DFT results

Pb8Cd2SeS5Te4 (Cm) | HSE12 (remark: doubtful: it includes the strain energy of another functional's geometry) | energy of mixing from Pb4CdSe3Te2 and Pb4CdS3Te2 in the R-3m structure: -1.078 meV/atom
Pb4CdSeS2Te2 (C2/m) | hybrid DFT (HSE06) | energy of mixing from Pb4CdSe3Te2 and Pb4CdS3Te2 in the R-3m structure: 0.149 meV/atom